RuZrO4 [I4_1md, tetragonal]
functional: r2SCANh
theoretical least direct gap: 1.37 eV
density: 6.07 g/cm³
energy above competing phases: 113 meV/atom

Al4P6S18 [C2, monoclinic]
functional: derived from diffusion Monte Carlo on cohesion (with LDA's fixed nodes) and from the RPA on formation and cohesion (on r2SCAN's orbitals)
shortfall of the RPA's cohesive energy: 0.14 eV per atom